Calculated properties

dibarium nitride in P4/nmm, at the lattice parameters of Ba2O; hybrid DFT (HSE06); density of states within about 0.2 eV of the Fermi energy: 0.416 states/eV per atom
Ta10VCr in C2/m; DFT (r2SCAN); mean distance between the chromium site and the 8 closest atoms: 2.747 Å
Pt3Ni2Au in P4/mmm; SevenNet-0 (machine-learned potential) (remark: without LO-TO splitting); highest Γ-point phonon frequency: 221 cm^-1
MgZnTe2 in P-4m2, biaxially strained by -0.75% in the (001) plane; DFT (PBEsol); static dielectric constant: 9.6